Simulation summary

orthorhombic Cs$_{2}$CeO$_{3}$ (Cmc2$_{1}$) was studied in r²SCAN, where its strongest infrared line equals 250 cm⁻¹, its strength of the strongest infrared line equals 1523 km/mol per formula unit, its strength per volume of all the infrared lines equals 30.49 km/mol per Å³, its share of the strongest infrared line in the strength of all equals 35 % and its highest vibration at Γ, without the longitudinal shift equals 592 cm⁻¹. Within r2SCAN+D3, orthorhombic AlSBr (Pna2$_{1}$) is found to have a strongest infrared line of 500 cm⁻¹, a strength of the strongest infrared line of 369 km/mol per formula unit, a strength per volume of all the infrared lines of 9.66 km/mol per Å³, a share of the strongest infrared line in the strength of all of 45 % and a highest vibration at Γ, without the longitudinal shift of 599 cm⁻¹. beta-aluminum titanate (Cmcm) was studied in r²SCAN, where its strongest infrared line equals 578 cm⁻¹, its strength of the strongest infrared line equals 2299 km/mol per formula unit, its strength per volume of all the infrared lines equals 106.65 km/mol per Å³, its share of the strongest infrared line in the strength of all equals 27 % and its highest vibration at Γ, without the longitudinal shift equals 896 cm⁻¹. Within r2SCAN+U, monoclinic TiV$_{2}$O$_{7}$ (P2$_{1}$/c) is found to have a strongest infrared line of 670 cm⁻¹, a strength of the strongest infrared line of 4151 km/mol per formula unit, a strength per volume of all the infrared lines of 130.66 km/mol per Å³, a share of the strongest infrared line in the strength of all of 18 % and a highest vibration at Γ, without the longitudinal shift of 1035 cm⁻¹.